Calculated properties

tetragonal Ir₂WGa [#123] | r²SCAN | minimum iridium–gallium bond distance d_min: 2.64 Å | minimum iridium–tungsten bond distance d_min: 2.74 Å
rhombohedral YRh₄Ga₃ [#166] | r²SCAN | bulk modulus: 157 GPa